Relaxed structures from a DFT study of N on O's site near the interface of Al2O3 on Al0.25Ga0.75N(0001)

They can include metastable forms and reference structures, such as a clean host or a free molecule. Learned potentials proposed many of the starting structures, and made any amorphous part.

A periodic cell (Al71Ga56H4N76O78, charge +2, net moment 1 μB), relaxed in r2SCAN:
285
Lattice="11.4785 0 0 -0.4415 11.47 0 -0.3357 -0.4538 23.5157" pbc="T T T"
N 3.467 0.872 0.019
N 5.55 3.17 0.02
N 2.505 3.992 0.124
N 10.922 4.78 0.14
N 7.808 5.481 0.056
N 0.777 10.069 0.061
N 0.333 1.669 0.197
N 8.696 2.389 0.156
N 4.682 6.277 0.202
N 6.885 8.579 0.184
N 6.511 0.152 0.315
N 1.707 7.066 0.284
N 10.005 7.834 0.336
N 3.92 9.31 0.258
N 9.091 10.909 0.334
Al 5.152 1.446 0.728
Ga 2.155 2.169 0.728
Ga 7.323 3.707 0.695
Ga 10.451 2.987 0.763
Ga 4.295 4.451 0.775
Ga 1.197 5.242 0.822
Ga 9.539 5.988 0.821
Ga 6.51 6.752 0.787
Ga 2.539 10.609 0.769
Ga 10.935 11.326 0.809
Al 8.259 0.707 0.885
Al 3.456 7.558 0.857
Ga 0.325 8.334 0.86
Ga 8.634 9.083 0.909
Al 5.637 9.826 0.865
N 5.152 1.386 2.668
N 2.133 2.159 2.698
N 10.496 2.957 2.709
N 7.375 3.718 2.684
N 4.295 4.48 2.727
N 6.5 6.786 2.736
N 3.376 7.545 2.739
N 5.638 9.88 2.748
N 2.531 10.655 2.723
N 10.931 11.359 2.748
N 8.22 0.672 2.76
N 1.22 5.292 2.767
N 9.588 6.001 2.768
N 0.372 8.292 2.796
N 8.701 9.078 2.82
Al 6.483 0.173 3.335
Al 3.423 0.922 3.331
Ga 8.715 2.466 3.349
Ga 5.619 3.185 3.32
Ga 2.529 3.964 3.347
Ga 3.849 9.35 3.349
Ga 0.348 1.685 3.353
Ga 10.93 4.735 3.382
Ga 7.809 5.492 3.361
Ga 4.732 6.272 3.358
Al 1.662 7.033 3.382
Ga 10.047 7.795 3.385
Ga 6.93 8.567 3.407
Ga 0.787 10.101 3.396
Ga 9.146 10.88 3.387
N 6.509 0.168 5.234
N 3.392 0.887 5.248
N 0.304 1.712 5.312
N 8.774 2.471 5.305
N 5.635 3.211 5.277
N 2.534 3.968 5.302
N 10.918 4.698 5.343
N 7.799 5.537 5.314
N 4.784 6.304 5.317
N 1.654 7.024 5.28
N 10.025 7.828 5.337
N 3.828 9.372 5.301
N 0.814 10.112 5.343
N 9.164 10.826 5.338
N 6.979 8.549 5.358
Ga 11.38 -0.093 5.949
Ga 8.281 0.672 5.898
Ga 5.165 1.424 5.879
Ga 2.09 2.183 5.937
Al 10.496 2.949 5.937
Ga 7.409 3.726 5.908
Ga 4.309 4.498 5.891
Ga 9.596 6.017 5.915
Al 6.519 6.795 5.911
Ga 3.416 7.567 5.916
Ga 0.338 8.313 5.937
Al 8.726 9.076 5.924
Ga 5.623 9.855 5.9
Al 2.54 10.621 5.911
Ga 1.213 5.246 5.95
N 5.161 1.446 7.829
N 4.268 4.49 7.843
N 6.53 6.797 7.807
N 8.752 9.089 7.826
N 2.564 10.596 7.813
N -0.057 -0.06 7.912
N 8.296 0.701 7.853
N 2.063 2.224 7.927
N 10.5 2.897 7.851
N 7.445 3.697 7.866
N 1.25 5.218 7.937
N 9.617 6.007 7.862
N 3.427 7.608 7.88
N 0.352 8.299 7.896
N 5.585 9.864 7.854
Ga 6.515 0.195 8.436
Al 8.751 2.437 8.44
Ga 5.638 3.231 8.414
Ga 4.756 6.291 8.414
Ga 6.963 8.609 8.426
Al 3.853 9.369 8.443
Ga 3.405 0.909 8.472
Al 0.332 1.681 8.517
Al 2.57 3.968 8.48
Ga 10.905 4.71 8.489
Ga 7.846 5.518 8.461
Ga 1.678 7.036 8.521
Ga 10.057 7.786 8.497
Ga 0.806 10.085 8.517
Ga 9.192 10.882 8.478
N 8.779 2.448 10.327
N 3.863 9.41 10.347
N 6.488 0.22 10.38
N 5.631 3.268 10.36
N 2.655 3.982 10.418
N 7.826 5.541 10.428
N 4.772 6.272 10.355
N 6.936 8.691 10.38
N 9.215 10.884 10.431
N 3.399 0.87 10.453
N 0.32 1.679 10.478
N 10.869 4.683 10.465
N 1.709 7.006 10.534
N 10.066 7.757 10.454
N 0.853 10.037 10.489
Ga 7.436 3.709 10.897
Ga 1.211 5.175 10.928
Ga 6.516 6.864 10.94
Al 5.604 9.953 10.893
Ga 5.164 1.498 10.955
Ga 2.117 2.197 10.988
Al 10.45 2.91 11.01
Al 4.408 4.538 10.961
Ga 3.515 7.611 10.959
Ga 8.755 9.111 10.975
Ga -0.059 -0.183 11.142
Ga 8.279 0.677 11.055
Ga 0.343 8.254 11.141
Al 2.557 10.586 11.076
Ga 9.562 6.006 11.158
H 8.222 0.652 12.59
O 5.383 10.091 12.643
O 4.817 4.723 12.744
O 4.854 1.967 12.804
O 10.423 2.887 12.841
O 7.436 3.427 12.752
O 0.931 4.911 12.774
O 6.591 7.316 12.756
O 4.037 7.587 12.792
O 9.039 8.971 12.815
O 2.59 10.74 12.878
O 1.988 2.342 12.957
O 9.076 6.126 13.048
O 0.224 7.87 13.037
O -0.27 10.76 12.963
Al 0.582 3.318 13.535
Al 8.166 7.648 13.549
Al 5.441 8.545 13.534
Al 5.804 3.345 13.613
Al 4.139 6.073 13.66
Al 8.818 2.926 13.824
Al 0.868 6.374 13.786
Al 4.182 10.889 13.81
Al 3.452 2.087 13.926
Al 10.557 9.228 13.917
Al 1.151 11.093 14.127
O 2.517 6.093 14.441
O 8.794 1.318 14.628
O 5.659 0.489 14.806
Al 9.415 5.864 14.82
O 6.888 8.491 14.776
O 4.45 9.416 14.805
O 3.247 0.588 14.915
O 4.323 3.356 14.869
O -0.213 5.812 15.006
O 9.432 7.691 15.042
O 0.54 0.77 15.073
O 6.953 2.981 15.052
O 9.404 4.052 15.093
O 0.597 9.63 15.07
O 9.431 10.22 15.084
Al 10.245 0.441 15.226
O 0.683 3.307 15.286
O 4.851 6.444 15.268
Al 7.176 1.093 15.442
O 7.548 5.81 15.573
Al 8.005 9.503 15.835
Al 10.977 4.438 16.116
Al 3.177 6.259 16.073
Al 6.49 7.182 16.067
Al 4.626 0.814 16.341
Al 7.463 4.157 16.306
O 2.626 8.668 16.333
O 7.235 10.965 16.418
Al 4.29 9.265 16.51
Al 0.586 1.899 16.566
Al 4.408 3.74 16.617
N 1.954 7.528 16.745
Al 0.829 9.15 16.749
O 10.346 1.28 16.76
O 6.26 1.44 17.01
O 9.84 5.755 16.955
Al 9.531 7.501 17.032
O 7.868 8.15 17.026
O 3.813 2.19 17.157
O 3.222 4.949 17.203
O 5.247 7.949 17.218
O 5.935 4.378 17.292
O 10.665 8.822 17.335
O 4.081 10.782 17.329
O -0.167 3.416 17.532
O 8.561 3.714 17.649
Al 7.157 0.296 17.942
O 1.512 1.295 17.998
Al 9.625 2.347 17.96
O 1.502 9.779 18.324
O 8.498 1.104 18.637
Al 9.072 5.248 18.632
Al 3.233 2.201 18.838
O 9.652 7.155 18.958
Al 5.006 7.595 18.973
Al 1.504 -0.115 19.113
Al 5.838 4.541 19.147
Al 10.225 9.217 19.057
O 5.896 10.739 19.126
O 2.072 3.572 19.198
Al 2.86 5.201 19.219
O 4.568 5.918 19.214
O 1.582 6.525 19.249
O 3.681 8.751 19.2
O 8.64 10.04 19.22
O -0.656 10.921 19.217
Al 4.087 10.588 19.274
Al 0.258 3.379 19.353
O 3.365 0.496 19.491
O 10.561 2.06 19.476
O 4.739 3.164 19.529
O 10.633 4.852 19.5
Al 1.891 8.353 19.497
Al 9.828 0.391 19.595
O 7.507 5.104 19.575
Al 7.079 9.606 19.747
Al -0.241 6.58 19.763
O 6.455 8.016 19.79
O 0.096 8.417 19.969
O 1.568 -0.386 21.026
O 2.993 5.047 21.146
O 6.689 2.006 21.2
O 0.517 3.532 21.224
O 3.962 10.503 21.202
O 9.258 0.524 21.301
O 2.03 8.537 21.322
O 3.358 2.19 21.423
Al 5.185 2.824 21.441
O 5.743 4.685 21.351
O 8.911 3.76 21.472
Al 7.559 5.034 21.539
O 10.775 6.273 21.495
O 7.2 9.66 21.509
Al 3.147 0.357 21.574
O 7.974 6.831 21.599
O 4.779 7.538 21.557
O 9.979 9.182 21.598
Al 0.457 9.488 21.645
Al 8.299 2.034 21.785
Al 2.206 3.553 21.766
Al 10.564 4.447 21.764
Al 6.585 7.979 21.767
Al 4.413 5.801 21.865
Al 3.632 8.897 21.921
Al 9.576 7.451 22.033
Al 8.713 10.387 22.038
H -0.011 1.195 22.691
H 6.207 -0.325 22.806
H 1.339 6.631 22.779

A periodic cell (Al71Ga56H4N76O78, charge +1), relaxed in r2SCAN:
285
Lattice="11.4785 0 0 -0.4415 11.47 0 -0.3357 -0.4538 23.5157" pbc="T T T"
N 3.484 0.905 0.038
N 8.731 2.391 0.149
N 5.586 3.18 0.053
N 10.951 4.801 0.121
N 7.84 5.485 0.072
N 0.812 10.095 0.055
N 0.359 1.69 0.202
N 2.522 4.021 0.152
N 4.707 6.281 0.223
N 6.931 8.585 0.189
N 3.951 9.32 0.205
N 6.536 0.162 0.312
N 1.732 7.086 0.286
N 10.043 7.849 0.331
N 9.129 10.914 0.322
Al 5.175 1.457 0.738
Ga 2.176 2.191 0.741
Ga 7.356 3.709 0.702
Ga 2.58 10.617 0.745
Ga 10.477 3.007 0.755
Ga 4.321 4.46 0.792
Ga 1.214 5.27 0.829
Ga 9.569 6.004 0.817
Ga 6.537 6.762 0.791
Al 3.483 7.582 0.842
Al 5.657 9.828 0.839
Ga 10.969 11.342 0.807
Al 8.288 0.708 0.873
Ga 0.358 8.362 0.855
Ga 8.667 9.092 0.907
N 5.163 1.391 2.678
N 2.142 2.171 2.712
N 10.506 2.97 2.708
N 7.389 3.722 2.695
N 4.305 4.486 2.745
N 6.51 6.793 2.742
N 3.387 7.559 2.733
N 5.647 9.885 2.733
N 2.547 10.664 2.714
N 8.233 0.675 2.753
N 1.226 5.306 2.776
N 9.599 6.013 2.768
N 0.383 8.306 2.797
N 8.713 9.087 2.821
N 10.942 11.37 2.751
Al 6.492 0.174 3.33
Al 3.431 0.927 3.333
Ga 8.725 2.468 3.349
Ga 5.629 3.189 3.329
Ga 3.859 9.361 3.347
Ga 0.354 1.696 3.356
Ga 2.535 3.976 3.354
Ga 10.935 4.746 3.386
Ga 7.819 5.5 3.363
Ga 4.738 6.284 3.359
Al 1.672 7.048 3.381
Ga 10.058 7.806 3.386
Ga 6.938 8.577 3.403
Ga 0.802 10.114 3.394
Ga 9.156 10.886 3.391
N 6.503 0.165 5.233
N 3.385 0.889 5.254
N 0.297 1.717 5.316
N 8.766 2.47 5.308
N 5.627 3.21 5.289
N 2.525 3.974 5.308
N 10.907 4.703 5.346
N 7.79 5.542 5.318
N 4.774 6.31 5.322
N 1.647 7.032 5.28
N 10.016 7.834 5.339
N 3.822 9.379 5.303
N 0.809 10.12 5.343
N 9.155 10.829 5.346
N 6.969 8.553 5.357
Ga 8.266 0.673 5.907
Ga 5.159 1.417 5.887
Ga 2.082 2.188 5.942
Al 10.485 2.952 5.94
Ga 7.402 3.73 5.911
Ga 4.299 4.502 5.898
Ga 9.584 6.023 5.922
Al 6.508 6.801 5.916
Ga 3.407 7.576 5.923
Ga 0.328 8.32 5.937
Al 8.71 9.077 5.931
Ga 5.614 9.856 5.912
Al 2.533 10.624 5.92
Ga 11.372 -0.089 5.953
Ga 1.202 5.252 5.952
N 5.141 1.428 7.839
N 10.474 2.896 7.85
N 6.502 6.801 7.813
N 8.714 9.084 7.836
N 2.542 10.595 7.825
N -0.082 -0.059 7.917
N 8.258 0.697 7.864
N 2.04 2.228 7.931
N 7.424 3.697 7.868
N 4.245 4.488 7.852
N 1.223 5.22 7.931
N 9.587 6.009 7.867
N 3.401 7.613 7.886
N 0.321 8.303 7.891
N 5.558 9.858 7.866
Al 8.726 2.433 8.444
Ga 5.616 3.217 8.408
Ga 4.729 6.294 8.422
Ga 6.484 0.174 8.48
Ga 3.377 0.91 8.486
Al 0.307 1.687 8.521
Al 2.538 3.975 8.49
Ga 10.877 4.712 8.493
Ga 7.813 5.521 8.472
Ga 1.645 7.038 8.52
Ga 10.03 7.787 8.506
Ga 6.925 8.607 8.462
Al 3.828 9.37 8.471
Ga 0.779 10.082 8.527
Ga 9.161 10.879 8.475
N 8.746 2.434 10.328
N 5.604 3.235 10.344
N 6.441 0.178 10.438
N 2.614 3.993 10.428
N 7.771 5.538 10.435
N 4.724 6.269 10.361
N 6.878 8.681 10.425
N 3.816 9.406 10.379
N 9.166 10.874 10.419
N 3.353 0.875 10.465
N 0.282 1.689 10.478
N 10.82 4.684 10.454
N 1.656 7.012 10.509
N 10.023 7.759 10.461
N 0.808 10.033 10.495
Ga 7.4 3.698 10.894
Al 4.389 4.515 10.93
Ga 5.123 1.48 10.98
Ga 2.075 2.212 11.008
Al 10.411 2.919 11.021
Ga 1.16 5.2 10.964
Ga 6.455 6.853 10.99
Ga 3.448 7.598 10.967
Ga 8.705 9.104 10.977
Al 5.538 9.922 11.015
Ga -0.111 -0.174 11.113
Ga 8.245 0.666 11.066
Al 2.505 10.592 11.095
Ga 9.514 6.008 11.163
Ga 0.303 8.239 11.171
H 8.225 0.624 12.601
O 7.422 3.37 12.738
O 4.912 4.67 12.674
O 4.824 1.937 12.825
O 0.787 5.014 12.765
O 6.424 7.306 12.818
O 3.859 7.521 12.81
O 8.936 8.964 12.82
O 5.207 10.011 12.773
O 10.38 2.917 12.852
O -0.386 10.8 12.928
O 2.488 10.786 12.892
O 1.948 2.414 12.971
O 8.922 6.143 13.008
O 0.171 7.858 13.053
Al 0.538 3.428 13.538
Al 5.804 3.301 13.604
Al 4.166 5.964 13.579
Al 8.018 7.667 13.569
Al 5.193 8.464 13.696
Al 8.783 2.885 13.824
Al 3.416 2.125 13.936
Al 10.482 9.24 13.855
Al 4.035 10.871 13.935
Al 0.94 6.436 13.977
Al 1.051 11.124 14.077
O 2.6 5.622 14.279
O 8.767 1.292 14.638
Al 9.324 5.851 14.733
O 4.333 3.386 14.845
O 6.753 8.551 14.813
O 5.64 0.414 14.869
O 3.231 0.633 14.934
O -0.359 5.712 14.909
O 0.54 9.646 14.935
O 6.92 2.947 15.048
O 9.327 7.66 15.031
O 4.074 9.35 14.954
O 0.489 0.771 15.069
O 9.255 4.044 15.123
O 9.377 10.192 15.091
O 4.783 6.585 15.159
Al 10.206 0.415 15.255
O 0.599 3.307 15.287
Al 7.154 1.076 15.476
O 7.456 5.844 15.561
O 1.603 7.287 15.739
Al 7.919 9.524 15.847
Al 3.021 6.268 15.871
Al 10.881 4.433 16.115
Al 6.37 7.223 16.082
Al 7.485 4.162 16.269
Al 4.636 0.851 16.386
Al 0.795 8.722 16.363
O 7.257 11.007 16.473
Al 0.555 1.907 16.551
Al 4.392 3.837 16.576
Al 3.896 9.255 16.704
O 10.321 1.281 16.775
O 6.268 1.47 17.048
O 9.789 5.739 16.975
Al 9.451 7.474 16.989
O 7.8 8.166 17.039
O 3.836 2.278 17.148
O 3.231 5.093 17.146
O 5.094 7.972 17.234
O 10.722 8.698 17.225
O 5.939 4.41 17.265
O 4.112 10.85 17.401
O -0.202 3.431 17.537
N 2.172 8.994 17.555
O 8.539 3.7 17.672
Al 7.134 0.315 17.997
O 1.532 1.351 17.963
Al 9.617 2.344 17.991
Al 9.079 5.241 18.647
O 8.512 1.093 18.685
O 2.057 10.027 18.668
Al 3.311 2.289 18.84
Al 10.298 9.19 18.934
O 9.671 7.179 18.951
Al 5.083 7.579 18.991
Al 5.877 4.541 19.114
O -0.568 10.898 19.07
Al 1.539 0.031 19.151
O 2.114 3.617 19.164
Al 2.899 5.237 19.212
O 4.622 5.902 19.229
O 1.611 6.495 19.233
O 8.716 10.023 19.202
O 5.905 10.732 19.178
Al 0.293 3.389 19.334
Al 4.015 10.609 19.32
O 10.62 2.033 19.473
O 4.796 3.184 19.545
O 10.644 4.859 19.519
Al 2.007 8.301 19.454
O 3.854 8.697 19.512
Al 9.892 0.346 19.555
O 3.392 0.662 19.58
O 7.525 5.103 19.593
Al -0.198 6.609 19.725
Al 7.13 9.597 19.723
O 6.557 7.981 19.775
O 0.192 8.456 19.825
O 1.55 -0.299 21.042
O 6.729 2.013 21.222
O 0.566 3.55 21.21
O 3.026 5.086 21.157
O 3.931 10.576 21.236
O 9.332 0.509 21.282
O 2.025 8.521 21.326
O 5.781 4.679 21.403
O 3.41 2.272 21.501
Al 5.23 2.846 21.47
O 8.953 3.76 21.469
O 10.849 6.31 21.473
O 7.279 9.64 21.493
Al 3.158 0.437 21.591
Al 7.59 5.026 21.555
O 8.039 6.814 21.613
O 4.873 7.518 21.609
O 10.07 9.181 21.58
Al 0.511 9.518 21.619
Al 10.607 4.473 21.73
Al 8.351 2.023 21.77
Al 2.241 3.605 21.797
Al 6.653 7.967 21.765
Al 3.672 8.893 21.817
Al 4.46 5.804 21.886
Al 9.637 7.461 22.024
Al 8.784 10.376 22.022
H 0.023 1.209 22.696
H 6.217 -0.301 22.801
H 1.359 6.657 22.782

A periodic cell (Al71Ga56H4N76O78, charge -1), relaxed in r2SCAN:
285
Lattice="11.4785 0 0 -0.4415 11.47 0 -0.3357 -0.4538 23.5157" pbc="T T T"
N 3.512 0.913 0.056
N 5.609 3.184 0.086
N 2.533 4.022 0.146
N 10.956 4.807 0.102
N 7.856 5.498 0.082
N 0.826 10.103 0.067
N 0.374 1.696 0.205
N 8.74 2.398 0.159
N 4.722 6.286 0.244
N 6.947 8.593 0.188
N 3.954 9.318 0.186
N 6.549 0.166 0.31
N 1.742 7.089 0.28
N 10.059 7.858 0.329
N 9.143 10.924 0.311
Al 5.195 1.464 0.743
Ga 2.197 2.193 0.733
Ga 10.493 3.016 0.74
Ga 7.369 3.723 0.703
Ga 2.601 10.621 0.729
Ga 4.333 4.46 0.786
Ga 1.221 5.27 0.804
Ga 9.584 6.011 0.802
Ga 6.553 6.769 0.786
Al 3.493 7.589 0.831
Ga 0.375 8.371 0.844
Al 5.659 9.829 0.815
Ga 10.985 11.347 0.798
Al 8.3 0.712 0.866
Ga 8.681 9.102 0.894
N 5.182 1.391 2.688
N 2.157 2.172 2.713
N 10.521 2.972 2.703
N 7.409 3.726 2.705
N 4.319 4.487 2.748
N 6.529 6.798 2.745
N 3.4 7.563 2.73
N 5.66 9.889 2.723
N 2.562 10.667 2.712
N 10.955 11.374 2.749
N 8.248 0.678 2.752
N 1.239 5.308 2.764
N 9.617 6.017 2.764
N 0.398 8.309 2.794
N 8.73 9.093 2.815
Al 6.508 0.174 3.329
Al 3.448 0.928 3.329
Ga 8.743 2.47 3.349
Ga 5.645 3.19 3.324
Ga 2.547 3.978 3.345
Ga 4.753 6.286 3.345
Ga 3.874 9.365 3.336
Ga 0.369 1.7 3.35
Ga 10.951 4.748 3.377
Ga 7.839 5.503 3.359
Al 1.685 7.048 3.37
Ga 10.074 7.809 3.375
Ga 6.952 8.583 3.392
Ga 0.819 10.117 3.384
Ga 9.172 10.891 3.386
N 6.522 0.168 5.235
N 3.405 0.888 5.253
N 0.31 1.716 5.314
N 8.785 2.467 5.314
N 5.645 3.205 5.287
N 2.541 3.971 5.302
N 10.924 4.699 5.341
N 7.811 5.539 5.316
N 4.794 6.309 5.31
N 1.664 7.03 5.272
N 10.032 7.832 5.332
N 3.84 9.381 5.295
N 0.826 10.121 5.338
N 9.171 10.832 5.343
N 6.986 8.556 5.35
Ga 8.283 0.671 5.92
Ga 5.176 1.417 5.897
Ga 2.098 2.182 5.939
Al 10.503 2.951 5.947
Ga 7.416 3.726 5.914
Ga 4.319 4.5 5.885
Ga 1.219 5.248 5.946
Ga 9.604 6.019 5.919
Al 6.528 6.801 5.905
Ga 3.429 7.575 5.909
Ga 0.345 8.321 5.928
Al 8.729 9.079 5.924
Ga 5.631 9.859 5.91
Al 2.55 10.623 5.919
Ga 11.389 -0.09 5.954
N 4.265 4.483 7.829
N 6.527 6.798 7.796
N 8.741 9.086 7.823
N 2.56 10.591 7.822
N -0.065 -0.064 7.915
N 8.278 0.694 7.882
N 5.154 1.428 7.852
N 2.053 2.212 7.921
N 10.493 2.894 7.86
N 7.434 3.688 7.871
N 1.245 5.211 7.924
N 9.611 5.998 7.864
N 3.428 7.612 7.864
N 0.339 8.302 7.879
N 5.577 9.864 7.859
Ga 5.622 3.22 8.433
Ga 4.752 6.286 8.411
Ga 6.949 8.608 8.445
Ga 6.496 0.176 8.504
Ga 3.388 0.904 8.51
Al 0.325 1.674 8.538
Al 8.743 2.436 8.46
Al 2.567 3.954 8.474
Ga 10.902 4.709 8.511
Ga 7.831 5.513 8.469
Ga 1.674 7.039 8.496
Ga 10.047 7.781 8.499
Al 3.85 9.366 8.47
Ga 0.799 10.08 8.532
Ga 9.186 10.872 8.494
N 8.767 2.45 10.343
N 4.754 6.26 10.331
N 5.592 3.246 10.37
N 2.646 3.957 10.383
N 7.793 5.522 10.419
N 10.039 7.744 10.443
N 6.913 8.687 10.383
N 3.842 9.399 10.366
N 9.198 10.866 10.44
N 6.452 0.185 10.468
N 3.353 0.862 10.482
N 0.29 1.663 10.485
N 10.868 4.684 10.489
N 1.686 7.011 10.464
N 0.83 10.021 10.497
Ga 7.392 3.695 10.914
Ga 1.235 5.186 10.893
Ga 5.11 1.488 11.025
Al 10.447 2.911 11.042
Al 4.375 4.539 10.978
Ga 6.483 6.852 10.97
Ga 3.482 7.583 10.968
Ga 8.726 9.09 10.991
Al 5.569 9.897 11.023
Ga 8.27 0.668 11.067
Ga 2.071 2.207 11.064
Ga 0.323 8.222 11.133
Al 2.53 10.569 11.116
Ga -0.078 -0.203 11.18
Ga 9.522 6 11.18
H 8.316 0.671 12.602
O 7.318 3.315 12.738
O 4.757 4.737 12.736
O 1.23 4.973 12.72
O 6.545 7.349 12.734
O 4.713 1.976 12.843
O 3.858 7.47 12.77
O 9.02 8.934 12.814
O 5.267 9.924 12.761
O 10.394 2.944 12.864
O 2.527 10.715 12.909
O 1.846 2.391 12.978
O 8.94 6.093 12.998
O 0.18 7.778 12.997
O -0.302 10.706 12.984
Al 5.672 3.339 13.619
Al 8.102 7.633 13.566
Al 8.746 2.82 13.744
Al 0.498 3.57 13.65
Al 5.266 8.315 13.725
Al 4.014 6.016 13.775
Al 0.859 6.339 13.808
Al 10.513 9.142 13.925
Al 4.09 10.759 13.902
Al 3.289 2.118 13.977
Al 1.1 11.032 14.189
O -0.397 5.246 14.486
O 8.698 1.265 14.639
O 2.462 6.158 14.646
O 5.573 0.383 14.849
O 4.119 3.497 14.817
Al 9.315 5.686 14.771
O 6.928 8.576 14.758
O 5.09 6.763 14.923
O 4.166 9.295 14.91
O 3.147 0.599 14.953
O 8.972 3.95 15.029
O 9.565 7.575 14.974
O 0.64 9.429 14.987
O 0.491 0.71 15.131
O 6.668 2.899 15.078
O 9.436 10.19 15.113
Al 10.189 0.435 15.28
O 0.888 3.348 15.377
Al 7.059 1.08 15.473
O 7.517 5.872 15.562
Al 7.961 9.564 15.854
Al 6.471 7.255 16.026
Al 7.465 4.141 16.164
Al -0.091 4.804 16.261
Al 4.544 0.758 16.386
Al 2.456 6.434 16.431
O 0.673 6.489 16.387
Al 0.791 8.438 16.435
O 7.258 11.025 16.459
Al 0.593 1.958 16.578
Al 4.304 3.86 16.553
Al 3.938 9.066 16.633
O 10.329 1.383 16.747
O 9.806 5.67 16.776
Al 9.549 7.44 16.939
O 7.936 8.183 16.983
O 6.165 1.383 17.063
O 3.801 2.266 17.117
N 2.454 8.136 17.13
O 5.89 4.422 17.192
O 5.301 7.977 17.231
O 3.16 5.058 17.262
O 10.731 8.761 17.251
O 3.975 10.713 17.336
O -0.102 3.531 17.543
O 8.478 3.723 17.649
Al 7.097 0.286 17.993
Al 9.572 2.395 17.95
O 1.513 1.4 18.05
O 8.482 1.102 18.64
Al 9.077 5.225 18.584
Al 3.306 2.294 18.82
O 9.668 7.014 18.826
Al 10.33 9.303 18.908
O 1.996 10.062 18.917
Al 5.884 4.541 19.017
Al 5.124 7.568 18.95
O 5.852 10.69 19.134
O -0.584 10.979 19.139
Al 1.56 0.043 19.237
O 4.653 5.898 19.248
O 8.708 10.036 19.214
Al 3.816 10.531 19.248
Al 0.308 3.372 19.333
O 2.141 3.604 19.279
Al 2.921 5.234 19.277
O 1.598 6.452 19.288
Al 2.006 8.323 19.27
O 10.552 2.091 19.439
O 4.815 3.204 19.532
O 3.855 8.628 19.499
Al 9.857 0.406 19.551
O 3.426 0.72 19.614
O 10.619 4.814 19.552
O 7.511 5.092 19.579
Al -0.208 6.589 19.7
Al 7.101 9.614 19.715
O 6.568 7.983 19.803
O 0.132 8.412 19.756
O 1.515 -0.198 21.157
O 6.721 1.993 21.239
O 0.555 3.514 21.231
O 3.043 5.096 21.2
O 3.895 10.549 21.223
O 9.321 0.535 21.282
O 1.978 8.501 21.31
Al 5.238 2.862 21.434
O 3.455 2.288 21.548
O 8.931 3.761 21.481
O 5.792 4.673 21.462
Al 7.587 5.036 21.522
O 10.837 6.309 21.46
O 7.283 9.659 21.492
Al 3.188 0.449 21.587
O 8.053 6.822 21.614
O 4.883 7.516 21.636
O 10.092 9.196 21.588
Al 0.545 9.552 21.61
Al 10.595 4.473 21.678
Al 6.657 7.978 21.746
Al 8.341 2.035 21.779
Al 2.248 3.595 21.771
Al 3.635 8.865 21.752
Al 4.484 5.808 21.901
Al 9.654 7.473 22.017
Al 8.797 10.387 22.002
H 0.06 1.206 22.699
H 6.224 -0.292 22.799
H 1.375 6.679 22.774
